- O vacancy near the interface of SiO$_2$ on both polar faces of 4H-SiC, 0.9 Å into the amorphous SiO2 from interface 1, the Si face, (0001), of 4H-SiC against SiO2, at a site bonded to 2 Si: hybrid DFT (HSE06) (remark: one site in one model; shallow levels aren't counted) stable charge state at the VBM of 4H-SiC 2 e, lowest-formation-energy charge state at the 4H-SiC conduction band minimum 0.00 e